With r2SCAN, we obtain for an In atom (bonded to 6 O; 3.77 Å from the defect) at an O vacancy holding one H (charge -1; as H on metal; the missing O was bonded to 4 Zn; nearest metals Zn at 1.3 Å, Zn at 1.7 Å, Zn at 1.7 Å, Zn at 2.8 Å and In at 3.3 Å) in amorphous oxide of In and Zn in the atomic ratio 1:3 (remark: such values missed their lab check, which had only other elements; a learned potential made the glass; it may ionize in a larger cell; metals trap two of the electrons, and in HSE06 such forms are almost never as stable as charge +1; includes a lasting rearrangement of the glass) an indium-115 quadrupolar coupling C_Q of -125 MHz and an EFG asymmetry parameter η of 0.68.
Calculations on monoclinic (P21/c) HfO2 with La on 6.25% of the cation sites and Ta on 6.25% of the cation sites (stress-free, one quasi-random Hf28La2Ta2O64 cell) with HSE06 (remark: not checked against measurements) yield a calculated band gap (counting any defect levels) of 5.2 eV.
With HISS, we obtain for near-interface Sn_Ga plus H in an a-HfO2/a-InGa3Zn2O8 stack (6.3 Å deep in a-InGa3Zn2O8, measured from interface 1) (remark: one site in one model; shallow levels aren't counted) a stable charge state q for any EF in the a-InGa3Zn2O8 gap of 2 e.
With LAK, we obtain for an O vacancy in a stack of monoclinic HfO2(001) between Ti3AlC(001) electrodes (4.9 Å from the electrode's outer plane at interface 1, in the monoclinic HfO2, at a site bonded to 3 Hf, 7.5×10¹³ per cm²) (remark: one site in one model; not checked against measurements) a defect formation energy, EF set by the metal electrode, μ from the total energy of the O2 molecule of 6.69 eV, a scavenging energy for moving this site's O to an interstitial site inside the electrode (negative = favourable) of 2.84 eV, a gettering energy of this site's O at pre-existing C vacancies in the electrode (negative = favorable) of 1.53 eV and an O transfer energy from this site to the nearer interface (negative = favourable) of 1.14 eV.
With r2SCAN+rVV10, we obtain for Sr (single atom) / free-standing pristine 1L 1T-PtS2 (remark: this method missed its lab check) a binding energy at the most stable site, relative to the free atom (positive = bound) of 3.20 eV, a penetration transition-state energy vs. free atom of 0.83 eV, an energy change on moving one Sr atom from the bulk to its most stable site of -1.22 eV and a ΔETS for passing through the sheet (ref. bulk Sr) of 2.81 eV.
With r2SCAN, we obtain for Ga_Si-B_Si in Si (elemental silicon) (lowest formation energy configuration for each q) (remark: the pair may not be bound) a lowest eigenvalue of the elastic dipole tensor in charge state -2, with the Fermi level at the VBM (positive for lattice expansion) of -9.1 eV, a middle eigenvalue of the elastic dipole tensor, charge state -2, EF at the valence band maximum (positive for lattice expansion) of -9.1 eV and a maximum eigenvalue of the elastic dipole tensor Pij for q = -2 and EF = E_VBM (positive = expansive) of -8.5 eV.
Calculations on the reaction Si-H + H2 → Si-H + H2 of one molecule with one Si-H bond in a-Si:H with 10 at.% H (H12Si108 model) (attack on Si at one representative 1.5 Å bond, its nearest-neighbour distances being 1.50 Å to H and 2.38, 2.39 and 2.41 Å to Si, with the outgoing H attached to 1 Si) with r2SCAN on r2SCAN+rVV10 geometries (remark: not checked against measurements; a learned potential made the glass; some cells of the glass have a lower form) yield a ΔE(free molecule + empty glass → pre-reaction complex) of 0.23 eV.
Calculations on Ti migration by the interstitial mechanism in 4H-SiC (P63mc) (path: the lowest for long-range travel within one plane, charge +2) with r2SCAN (remark: the supercell may bias an open shell's anisotropy; not checked against measurements) yield a lowest principal value of the migration dipole tensor, P_saddle − ⟨P_ground⟩ with the ground state averaged over its orientations (positive when it dilates the lattice) of -10.4 eV, a middle principal value of the elastic dipole difference between the transition state and the orientational average of the ground state, positive for expansion of 0.3 eV and a ΔP_max, largest principal elastic dipole of the transition state after subtracting the orientation-averaged ground-state dipole (positive for dilatation of the crystal) of 23.1 eV.
With HSE06 ΔSCF on r2SCAN+rVV10 geometries, we obtain for a C atom (bonded to 3 H and Al) of gaseous dichloro(methyl)aluminium (AlMeCl2) (free molecule) (remark: its lab check passed, but lacked some of these elements) a C 1s CEBE (vs. vacuum, calibrated to one measured line) of 290.42 eV and a shift in C 1s core ionisation energy relative to carbon attached to 4 H in CH4 gas of -0.42 eV.
Calculations on a Ga atom (in C2H5Ga; bonded to C, and to 2 Ru and 2 Al of the surface) of reacted GaEt3 (split into C2H5Ga (on Al and Ru) and 2 × C2H5 (on Ru)) on bare RuAl (110) substrate (adsorbed at an areal density of 1.00/nm²) with r2SCAN on r2SCAN+rVV10 geometries (remark: other products may be lower) yield a Bader atomic charge q(Ga) in the electronic ground state of 0.46 e, a final-state partial charge on Ga from Bader analysis, including the charge of the core hole of 0.29 e and a core-hole-induced increase in the adsorbate's Bader electron count (overestimates CT) of 1.15.
With optB88-vdW//rev-vdW-DF2, we obtain for the conversion of adsorbed CCCH2O and adsorbed oxygen into adsorbed CCCHO and adsorbed OH on Cu(111) (remark: the same calculation in rev-vdW-DF2 missed its lab check) a reaction barrier referenced to the separately adsorbed reactants of 0.81 eV.
Calculations on gaseous Ta(NH2)4 (name: tetraamidotantalum) with CCSD(T)//ωB97X-D3(BJ) (remark: not checked against measurements; the ion is at best metastable) yield an adiabatic electron affinity EA_ad of 0.01 eV and a vertical photodetachment energy of the anion of 0.68 eV.
Calculations on an O atom (neighbours Ga at 1.84 Å (which has 4 O), Zn at 1.91 Å (4 O), Zn at 2.01 Å (3 O); 3.02 Å from the defect) at interstitial H (charge -1; as H on metal; nearest metals Zn at 1.7 Å, Zn at 1.8 Å, Ga at 3.3 Å, In at 3.5 Å and In at 3.6 Å) in low-density a-InGaZnO4 model with ρ = 5.24 g·cm⁻³ with LAK on r2SCAN geometries (remark: such values missed their lab check; a learned potential made the glass; usually not the lowest form at this charge; includes a lasting rearrangement of the glass) yield a C_Q(¹⁷O) of 3.75 MHz and an EFG asymmetry parameter η of 0.43.
With optB88-vdW//r2SCAN+rVV10, we obtain for the reaction O-H* + SiH(NMe2)3 → O-SiH(NMe2)2* + HNMe2 (SiH(NMe2)3 = tris(dimethylamino)silane) on a-SiO2 (4.1 OH/nm²) (1.45 nm² periodic slab model) (remark: not checked against measurements; one patch of a glass that a learned potential made; the slab has a lower form) a final-state energy with products adsorbed, relative to reactants at infinite separation of -1.43 eV, a reaction energy from the separated reactants to the separated products of -1.11 eV and a reaction energy for desorption of the gaseous product of 0.32 eV.
With DD-r2SCAN, we obtain for V_Si in β-trisilicon tetranitride (lowest formation energy configuration for each q) (remark: not checked against measurements) a transition level ε(0/−) measured from the VBM of 1.82 eV, a pressure coefficient of the energy separation from the VBM up to the (0/-1) level of 1 meV/GPa and a d[EC − ε(0/-1)]/dP of 13 meV/GPa.
Calculations on an In atom (bonded to 5 O; 3.14 Å from the defect) at interstitial H (charge +1; as a hydroxyl; nearest metals Ga at 2.5 Å, Zn at 2.6 Å, In at 2.7 Å, In at 2.9 Å and In at 3.1 Å) in amorphous In-Ga-Zn oxide (In:Ga:Zn = 3:1:1) with r2SCAN (remark: such values missed their lab check, which had only other elements; a learned potential made the glass) yield an indium-115 quadrupolar coupling C_Q of 202 MHz and an EFG asymmetry parameter η of 0.34.
With HSE06 (partly with r2SCAN force constants) + T-matrix, we obtain for Sr_Ga in GaN (gallium mononitride) (net charge -1 e) (remark: not checked against measurements; the defect's scattering is probably a little low; a weak resonance can come from the cell's size; from a small supercell, whose images affect the defect strongly) a phonon-scattering resonance frequency f_res of 2.8 THz.
Calculations on Si on In's site next to a vacancy of In in zinc-blende InP (F-43m) (in the lowest form on its migration path) with PBEsol (remark: the same calculation in r2SCAN missed its lab check) yield a ΔV_rel (q = -2, EF = EV) of -42.8 Å^3 and a ΔV_rel (q = -2, EF = EC) of -68.6 Å^3.
With optB88-vdW//rev-vdW-DF2, we obtain for the surface reaction MoF6_ads + H_ads → MoF5_ads + HF_ads on Si-terminated Mo3Si(110) (remark: the same calculation in rev-vdW-DF2 missed its lab check) a reaction barrier referenced to the separately adsorbed reactants of 1.58 eV.
Calculations on AlMe2(OiPr) adsorbed on bare monoclinic HfO2(-111) (coverage 0.76 per nm², intact) with r2SCAN+rVV10 yield a surface preparation energy (distortion to the adsorption geometry) of 0.96 eV, an adsorbate contribution to the deformation energy of 1.16 eV, an E_int between the deformed adsorbate and surface of -5.63 eV and a nonlocal correlation contribution to the adsorption energy (dispersion) of -0.65 eV.
With RPBE on rescaled rev-vdW-DF2 geometries, we obtain for B diffusion toward the bulk at the Mo(110) surface (1.8 B atoms/nm², from the lowest-energy site within 2.15 Å below the surface to the lowest-energy site at a depth of 2.15–4.3 Å) (remark: not checked against measurements) an overall activation barrier Ea (not ZPE-corrected) of 1.74 eV.
Calculations on the aqueous cleavage of the Si-O bond of Si(OSiH3)2(CH3)-OSiH3 (a cluster model of a low-k organosilicate) by HF with acetic acid (with 3 extra water molecules treated explicitly, 1 mol L⁻¹ preassembled etchant, via an associative pathway) with r2SCAN-D4/SMD//B3LYP-D4 (remark: this method missed its lab check) yield a complexation free energy at 25 °C (reactant complex minus separated reactants) of 28.5 kJ/mol, a Gibbs energy change at 25 °C on going from the separated reactants to transition state 1 (Si-F formation accompanied by 2 H transfers) of 66.4 kJ/mol, a ΔG(INT1, adduct) at 25 °C relative to separated reactants of 60.6 kJ/mol, a Gibbs free energy of the second transition state (H transfer) relative to the separated reactants at 25 °C of 58.6 kJ/mol, a Gibbs energy ΔG of the 2nd intermediate (addition complex) relative to the infinitely separated reactants at 25 °C of 52.0 kJ/mol and a ΔG(separated reactants → product complex) at 25 °C of 23.6 kJ/mol.
With r2SCAN on r2SCAN+rVV10 geometries, we obtain for a surface O atom (bonded to 2 Al, and to Zr of the adsorbate; accepting an H bond from O; level with the adsorbate-free surface's top heavy atom) beside the adsorbed product of the step O-H* + Zr(NMe2)4 → O-Zr(NMe2)3* + HNMe2 on α-Al2O3 (0001) (hydroxylated, bridging OH: 15.3 nm⁻²) (adsorbed at an areal density of 0.73/nm²) (remark: the product may have lower forms) a Bader atomic charge q(O) in the electronic ground state of -1.52 e and a final-state partial charge on O from Bader analysis, including the charge of the core hole of -0.89 e.
Calculations on the reaction Ru(CH2CHCH2)2(cod)(g) + 3 H2(g) → Ru(s) + 7 C2H4(g) (cod: 1,5-cyclooctadiene) with rev-vdW-DF2 (remark: this method missed its lab check, putting depositions too far uphill) yield a ZPE-uncorrected reaction energy (electronic energies only) of 1.89 eV, a reaction free energy ΔG(T = 200 °C, pi = 1 bar for each gas) of -1.32 eV, a reaction free energy ΔG(T = 300 °C, pi = 1 bar for each gas) of -2.01 eV and a reaction free energy ΔG(T = 400 °C, pi = 1 bar for each gas) of -2.67 eV.